Calculated properties

## reaction Bi(NH2)(g) + e⁻ → Bi(g) + NH2⁺(g) + 2e⁻
CCSD(T)//ωB97X-D3(BJ) results
remark: not checked against measurements
reaction threshold energy from thermochemistry at 0 K: 13.05 eV

## gas-phase dissociative electron attachment e⁻ + SiHEt3 → SiEt3 + H⁻
r2SCAN-D4//ωB97X-D3(BJ) results
remark: not checked against measurements
reaction threshold energy from thermochemistry at 0 K: 3.12 eV

## gas-phase dissociative ionization e⁻ + VO(OiPr) → VO⁺ + OiPr + 2 e⁻
PBE0-D3(BJ)//ωB97X-D3(BJ) results
remark: not checked against measurements
reaction threshold energy from thermochemistry at 0 K: 11.25 eV

## reaction SiH(OH)(g) + e⁻ → SiH⁻(g) + OH(g)
B2GP-PLYP-D3(BJ)//ωB97X-D3(BJ) results
remark: not checked against measurements
reaction threshold energy from thermochemistry at 0 K: 3.93 eV

## the gas-phase dissociative electron attachment e⁻ + GeH2(GeH3) → GeH(GeH3)⁻ + H
PBE0-D3(BJ)//ωB97X-D3(BJ) results
remark: not checked against measurements
reaction threshold energy from thermochemistry at 0 K: 0.83 eV

## the gas-phase dissociative electron attachment e⁻ + WO2(OH)(OtBu) → WO2(OtBu) + OH⁻
ωB97M-V//ωB97X-D3(BJ) results
remark: not checked against measurements
reaction threshold energy from thermochemistry at 0 K: 3.35 eV

## gas-phase dissociative ionization e⁻ + Et2S2 → CH3CH2SS⁺ + C2H5 + 2 e⁻, parent molecule: diethyl disulfide
CCSD(T)//ωB97X-D3(BJ) results
remark: not checked against measurements
reaction threshold energy from thermochemistry at 0 K: 10.89 eV

## SiHF⁻ formation by electron attachment to gas-phase SiHF2 with loss of a neutral fluorine atom
r2SCAN-D4//ωB97X-D3(BJ) results
remark: not checked against measurements
reaction threshold energy from thermochemistry at 0 K: 4.53 eV